Calculated properties

DFT-r2SCAN gives Ba2 I1 Li1 O6 (space group Fm-3m) an enthalpy of formation of -2.0 eV atom⁻¹.